Computed values

PBE+D3(BJ) gives Mo3 Nb1 S8 [P6̄m2, #187] (under biaxial strain of -3% in the (0001) plane) a volume of 16.7 Å³ per atom.

hybrid DFT (HSE06) gives Nb1 O8 Sc2 Ta1 [P2, #3] (+6.75% [010]/[100] shear strain) a calculated smallest direct gap of 5.340 eV.

DFT-PBE gives Ge3 N8 Si2 Sn1 [Pm, #6] (+4.5% [010]/[001] shear strain) a mean distance to the nearest neighbour of 1.808 Å, a shortest distance from Sn to its first shell of neighbours of 1.970 Å and a longest distance from Sn to its first shell of neighbours of 2.029 Å.

DFT (r2SCAN) predicts that Al2 As1 Bi2 In1 [Cm, #8] has a calculated band gap of 0.00 eV.